| crystal | space group | functional | remark | result |
|---|---|---|---|---|
| ScI2Cl | C2/m | r2SCAN+rVV10 shifted to the HSE06 gap | - | static index of refraction (electronic only) 2.09; ion-clamped dielectric constant 4.35; index of refraction n for 589 nm light 2.20; long-wavelength birefringence 0.144; Δn at 589 nm 0.192; Abbe number V_d 11 |
| K3Tb3HfS8 | R-3m | r2SCAN+rVV10 shifted to the HSE06 gap | 4f levels left out | direct absorption edge (α = 1 μm⁻¹) 3.41 eV; calculated absorption edge offset above E_g 0.58 eV; direct absorption edge (α = 10 μm⁻¹) 3.77 eV; direct optical absorption coefficient α at λ = 589 nm 0.00 per μm; η_max of an ideal 0.5 μm thick solar cell (direct transitions only) 2.1 % |
| SrNbSi2O7 | C2 | HSE06 | - | calculated energy gap 2.2 eV |
| Ba3SbO | Cmcm | r2SCAN+rVV10 | - | average QTAIM atomic volume of Ba 36.8 Å³; average QTAIM atomic volume of Sb 57.9 Å³; average QTAIM atomic volume of O 18.3 Å³ |
| Ga2P3O9F3 | P63/m | r2SCAN | - | G-modulus 30.7 GPa; elastic modulus (E) 71.0 GPa; Poisson's ratio 0.16; theoretical density 3.37 g/cm^3; modulus of hydrostatic compression 29.9 GPa; universal elastic anisotropy (A_U) 1.2 |
| NdCr2Si2 | I4/mmm | r2SCAN | - | B_0 97 GPa |
| CaFeTaO5 | C2/c | r2SCAN+U | - | formation enthalpy -2.8 eV/atom |
| BaMg2Ag2 | I4/mmm | r2SCAN | - | Re(ε) at 633 nm -12; dielectric loss factor ε″ at 633 nm wavelength 10 |
| Y8BTe3Se3 | R-3m | r2SCAN+rVV10 | - | boron electric field gradient (V_zz) 0.00 ×10²¹ V/m²; tellurium electric field gradient (V_zz) 5.25 ×10²¹ V/m²; asymmetry parameter of the electric field gradient at Te 0.02; selenium electric field gradient (V_zz) -0.80 ×10²¹ V/m²; asymmetry parameter of the electric field gradient at Se 0.28 |
| Sc3ZrMn8 | P1 | r2SCAN | - | zirconium electric field gradient (V_zz) 1.41 ×10²¹ V/m²; asymmetry parameter of the electric field gradient at Zr 0.63; Zr NQCC (absolute value) 6.01 MHz; highest Zr NQR frequency 1.69 MHz |
| Pb2MnPuO6 | C2/m | r2SCAN+U | - | average QTAIM atomic volume of Pb 20.7 Å³; average QTAIM atomic volume of Mn 8.3 Å³; average QTAIM atomic volume of Pu 15.1 Å³; average QTAIM atomic volume of O 13.0 Å³ |
| NbV2Sb | Ama2 | r2SCAN | - | atomic volume 16 Å³ per atom |
| ZnFe2(AsO4)2(OH)2 | P21/c | r2SCAN+U | - | B_0 100 GPa |
| Mg14MnZn | P-6m2 | r2SCAN with spin–orbit coupling | - | magnetocrystalline anisotropy coefficient -0.018 MJ/m³; E_MAE -0.038 meV per magnetic atom; spin magnetization μ₀M 0.14 T |
| C12H17AlK4O18 | P-1 | r2SCAN with spin–orbit coupling | - | bandgap (r2SCAN, SOC included) 4.89 eV |
| KCu2MnCl6 | C2/c | r2SCAN+U+rVV10 | - | occupation n_3p per Cl atom 5.6; centroid of the occupied Cl 3p PDOS (E_F = 0) -3.35 eV |